Simulation summary

Calculations on PaVO$_5$ (C2/c) with r2SCAN+U yield a Γ$_{4ph}$/Γ$_{total}$ of heat-carrying phonons at room temperature (r2SCAN+U, BTE) of 37.5 % and a relative increase in r²SCAN+U κ$_{ph}$ at room temperature with isotope scattering switched off of 0.04 %.

Calculations on MgZn$_2$BeO$_4$ (I$\bar{4}$2m) with r²SCAN yield an incompressibility of 158 GPa.

Calculations on Li2BaTe2 (I4/mmm) with r2SCAN+rVV10 yield a theoretical Kane energy E$_P$ of the lowest direct interband transition of 0.00 eV.

Calculations on BaBiSe$_3$ (P2$_1$2$_1$2$_1$) with r²SCAN yield an incompressibility of 30 GPa.

With r²SCAN, we obtain for Ca$_2$HoTaO$_6$ (P2$_1$/c) a volume per atom of 13.0 Å³ per atom.

With r2SCAN+rVV10, we obtain for Cs$_{12}$S$_3$I$_5$ (P$\bar{1}$) a theoretical band gap of 0.00 eV.

With r²SCAN, we obtain for Sc6O5 (C2/m) a r2SCAN plasma frequency of 3.14 eV, a ρ(300 K) for 8 nm × 8 nm wire from r2SCAN of 92.0 μΩ cm, a Ziman resistivity ρ$_e$-ph at T = 77 K (r²SCAN) of 8.08 μΩ cm, an electron transport lifetime τ$_{tr}$ at room temperature (Drude model, r2SCAN) of 5.8 fs, a temperature coefficient of resistivity (TCR) due to electron-phonon scattering at room temperature of 0.406 % per K and a ratio of the largest to the smallest principal resistivity calculated with r2SCAN of 1.40.

Calculations on a (101)-oriented Pr$_2$GeAs surface (Cmcm) with r²SCAN yield an electron work function of 3.34 eV.